Computed values

Within HSE, C_O–Sn_Hf in monoclinic HfO2 (O sublattice position coordinated by 3 Hf atoms, mean separation 2.08 Å, total spin magnetization 1 μB (charge state +1), 2 μB (charge state 0)) (remark: one charge is never the lowest (negative U); the spin is unsure; such energies were too low in their lab check) is found to have a vertical defect-to-conduction-band transition energy, initial charge 0 of 5.10 eV.
The point defect Mn_In in bixbyite In2O3 (Ia-3, No. 206) (on In bonded to 6 O at 2.18 Å on average, magnetization 3 μB per cell at charge +1 and 4 μB per cell at charge 0, not the lowest-energy form at charge 0) was studied in r²SCAN (remark: one charge would lose its carrier to a band; such energies were too low in their lab check), where its vertical defect-to-conduction-band transition energy, initial charge 0 equals 0.98 eV.